## Rb₂SrYbAs₂ (rubidium strontium ytterbium arsenide) [P4̄m2, tetragonal]
r2SCAN+rVV10 results
field gradient Vzz (Rb): -1.95 ×10²¹ V/m²
field gradient's asymmetry (Rb): 0.03
quadrupole coupling size (Rb): 6.30 MHz
highest NQR line (Rb): 3.15 MHz
field gradient Vzz (Sr): 4.21 ×10²¹ V/m²
field gradient's asymmetry (Sr): 0.00

## Ba6Sb3P [P21/c]
r2SCAN+rVV10 results
field gradient Vzz (P): 1.81 ×10²¹ V/m²
field gradient's asymmetry (P): 0.44

## CaCuBN [P4/nmm, tetragonal]
DFT-r2SCAN results
field gradient Vzz (N): -3.38 ×10²¹ V/m²
field gradient's asymmetry (N): 0.00
quadrupole coupling size (N): 1.67 MHz
highest NQR line (N): 1.25 MHz

## ordered W₀.₅Mo₀.₅Ni₃ [Pmm2, orthorhombic]
DFT-r2SCAN results
field gradient Vzz (W): 5.67 ×10²¹ V/m²
field gradient's asymmetry (W): 0.77
field gradient Vzz (Mo): -2.26 ×10²¹ V/m²
field gradient's asymmetry (Mo): 0.52
quadrupole coupling size (Mo): 1.20 MHz
highest NQR line (Mo): 0.344 MHz

## ScZr₂InC (scandium zirconium indium carbide) [P4/mmm, tetragonal]
DFT-r2SCAN results
field gradient Vzz (Sc): -9.50 ×10²¹ V/m²
field gradient's asymmetry (Sc): 0.00
quadrupole coupling size (Sc): 50.5 MHz
highest NQR line (Sc): 10.8 MHz
field gradient Vzz (Zr): -24.4 ×10²¹ V/m²
field gradient's asymmetry (Zr): 0.20

## intermetallic Ca₃Au₂Zn [P4/mmm, tetragonal]
DFT-r2SCAN results
field gradient Vzz (Zn): 1.22 ×10²¹ V/m²
field gradient's asymmetry (Zn): 0.00
quadrupole coupling size (Zn): 3.60 MHz
highest NQR line (Zn): 1.08 MHz

## WMo3Te4Se4 [P3m1]
r2SCAN+rVV10 results
field gradient Vzz (W): -20.4 ×10²¹ V/m²
field gradient's asymmetry (W): 0.00

## intermetallic Zr₂Ni₃AgAl₂ [P3m1, trigonal]
DFT-r2SCAN results
field gradient Vzz (Ag): -5.86 ×10²¹ V/m²
field gradient's asymmetry (Ag): 0.00

## K₂USb₂Se₆ [C2/m, monoclinic]
r2SCAN+rVV10 results
field gradient Vzz (K): -1.34 ×10²¹ V/m²
field gradient's asymmetry (K): 0.34
quadrupole coupling size (K): 1.95 MHz
highest NQR line (K): 0.992 MHz
field gradient Vzz (Sb): -3.40 ×10²¹ V/m²
field gradient's asymmetry (Sb): 0.50

## Sr₂CaGeN [P4/mmm, tetragonal]
r2SCAN+rVV10 results
field gradient Vzz (N): -0.85 ×10²¹ V/m²
field gradient's asymmetry (N): 0.00
quadrupole coupling size (N): 0.418 MHz
highest NQR line (N): 0.313 MHz

## NiFe2I8 [C2/m]
r2SCAN+U+rVV10 results
field gradient Vzz (Ni): 1.27 ×10²¹ V/m²
field gradient's asymmetry (Ni): 0.13
quadrupole coupling size (Ni): 4.96 MHz
highest NQR line (Ni): 2.49 MHz
field gradient Vzz (Fe): -3.35 ×10²¹ V/m²
field gradient's asymmetry (Fe): 0.84

## La₂CuPdO₆ (lanthanum copper palladium oxide) [P2₁/c, monoclinic]
r2SCAN+U results
field gradient Vzz (La): -10.3 ×10²¹ V/m²
field gradient's asymmetry (La): 0.25
quadrupole coupling size (La): 51.4 MHz
highest NQR line (La): 10.9 MHz
field gradient Vzz (Cu): -19.8 ×10²¹ V/m²
field gradient's asymmetry (Cu): 0.07

## Rb₂TlMoCl₆ (rubidium thallium molybdenum chloride) [P2₁/m, monoclinic]
r2SCAN+U+rVV10 results
field gradient Vzz (Tl): -5.65 ×10²¹ V/m²
field gradient's asymmetry (Tl): 0.54
field gradient Vzz (Mo): 0.30 ×10²¹ V/m²
field gradient's asymmetry (Mo): 0.98
quadrupole coupling size (Mo): 0.158 MHz
highest NQR line (Mo): 0.042 MHz

## CrF5 [Pbcm]
r2SCAN+U+rVV10 results
field gradient Vzz (Cr): 4.88 ×10²¹ V/m²
field gradient's asymmetry (Cr): 0.38
quadrupole coupling size (Cr): 17.7 MHz
highest NQR line (Cr): 9.05 MHz

## RbGaZrBr₆ (rubidium gallium zirconium bromide) [P3̄1c, trigonal]
r2SCAN+rVV10 results
field gradient Vzz (Br): 11.5 ×10²¹ V/m²
field gradient's asymmetry (Br): 0.79
quadrupole coupling size (Br): 85.6 MHz
highest NQR line (Br): 47.1 MHz

## VW₃B₄ (vanadium tungsten boride) [Pmm2, orthorhombic]
DFT-r2SCAN results
field gradient Vzz (V): -1.02 ×10²¹ V/m²
field gradient's asymmetry (V): 0.40
quadrupole coupling size (V): 1.28 MHz
highest NQR line (V): 0.270 MHz